First-principles data

Compound & System & Theory & Remark & l = 0 component of the spin population in the atom's PAW augmentation sphere [electrons] & l = 1 projected spin population in the atom's PAW augmentation sphere [electrons] \\
\hline
non-crystalline InGaZnO$_{4}$ & O atom (neighbours Ga at 1.90 Å (which has 5 O), Zn at 1.98 Å (3 O), In at 2.19 Å (4 O), In at 2.42 Å (4 O); 2.84 Å from the defect) at an O vacancy (charge +1; the missing O was bonded to 2 In, 1 Ga and 1 Zn; nearest metals Zn at 2.2 Å, In at 2.2 Å, In at 2.4 Å, Ga at 2.8 Å and Zn at 3.2 Å) & LAK on r²SCAN geometries & a learned potential made the glass; it may ionize in a larger cell; this form is never the stable one in HSE06 & 0.012 & 0.059 \\